DFT results

[r2SCAN] orthorhombic CaPtGe (Imm2, #44): Pt–Ge nearest-neighbor distance = 2.53 Å, Ca–Ge nearest-neighbor distance = 3.02 Å, Ca–Pt nearest-neighbor distance = 3.04 Å